At the GGA-PBEsol level, Al3In3S7 [Pm] shows a density of 3.971 g/cm³, a mean distance to the nearest neighbour of 2.421 Å, a lattice constant a of 8.981 Å, a lattice constant b of 3.657 Å, a lattice constant c of 16.70 Å and a β of the conventional cell of 97.65 °.
At the GGA-PBE level, Cu6AlSn [Pmm2] shows a density of 8.064 g/cm³, a mean distance to the nearest neighbour of 2.599 Å, a lattice constant a of 4.289 Å, a lattice constant b of 5.453 Å, a lattice constant c of 4.639 Å and a mean distance from Sn to its 12 nearest neighbours of 2.723 Å.
At the PBE+D3(BJ) level, Sn3Se5S [R3] shows a density of 5.760 g/cm³, a mean distance to the nearest neighbour of 2.671 Å, a lattice constant a of 6.602 Å, a lattice constant c of 17.94 Å, a mean distance from S to its 3 nearest neighbours of 2.610 Å and a mean distance from Se to its 3 nearest neighbours of 2.726 Å.
At the GGA-PBE level, SrCaSn2O6 [Fm-3m] shows a density of 5.598 g/cm³, a mean distance to the nearest neighbour of 2.214 Å, a lattice constant a of 8.179 Å, a mean distance from Sr to its 12 nearest neighbours of 2.892 Å and a mean distance from Ca to its 12 nearest neighbours of 2.892 Å.
According to GGA-PBE, Ba2PbTi3O9 [P3m1] has a density of 6.449 g/cm³, a mean distance to the nearest neighbour of 2.035 Å, a lattice constant a of 5.696 Å, a lattice constant c of 7.052 Å, a mean distance from Ba to its 12 nearest neighbours of 2.864 Å and a mean distance from Pb to its 12 nearest neighbours of 2.869 Å.
According to GGA-PBE, PdPt3 [Pm-3m] has a density of 18.53 g/cm³, a mean distance to the nearest neighbour of 2.798 Å, a lattice constant a of 3.958 Å, a mean distance from Pt to its 12 nearest neighbours of 2.798 Å and a mean distance from Pd to its 12 nearest neighbours of 2.798 Å.
At the GGA-PBEsol level, Cs2TeBrCl5 [I4mm] shows a density of 3.716 g/cm³, a mean distance to the nearest neighbour of 2.822 Å, a lattice constant a of 7.464 Å, a lattice constant c of 10.44 Å, a mean distance from Cl to its nearest neighbour of 2.546 Å and a mean distance from Br to its nearest neighbour of 2.702 Å.
At the GGA-PBEsol level, CsK2GaCl6 [Fm-3m] shows a density of 2.479 g/cm³, a mean distance to the nearest neighbour of 2.747 Å, a lattice constant a of 10.98 Å, a mean distance from Cs to its 6 nearest neighbours of 3.125 Å and a mean distance from K to its 6 nearest neighbours of 3.899 Å.
According to GGA-PBEsol, CsSnBr3 [R-3m] has a density of 4.275 g/cm³, a mean distance to the nearest neighbour of 3.117 Å and a mean distance from Sn to its 6 nearest neighbours of 2.879 Å.
According to GGA-PBEsol, AlIn3C2O2 [P3m1] has a density of 5.821 g/cm³, a mean distance to the nearest neighbour of 2.089 Å, a lattice constant a of 3.573 Å, a lattice constant c of 11.03 Å, a mean distance from In to its 4 nearest neighbours of 2.180 Å and a mean distance from Al to its 4 nearest neighbours of 2.073 Å.
At the DFT-LDA level, Ta2Ti2P3N [I4/mmm] shows a density of 8.326 g/cm³, a mean distance to the nearest neighbour of 2.255 Å, a lattice constant a of 4.784 Å, a lattice constant c of 9.838 Å, a mean distance from N to its 6 nearest neighbours of 2.260 Å and a mean distance from P to its 6 nearest neighbours of 2.486 Å.
At the GGA-PBEsol level, HgMgZnSe3 [P1] shows a density of 5.678 g/cm³, a mean distance to the nearest neighbour of 2.498 Å, a mean distance from Zn to its 4 nearest neighbours of 2.456 Å and a mean distance from Mg to its 4 nearest neighbours of 2.565 Å.